DFT (r2SCAN) predicts that Co4Rh in I4/m, #87 ((001)-plane biaxial strain: +2%) has an atomic volume of 12 A^3/atom.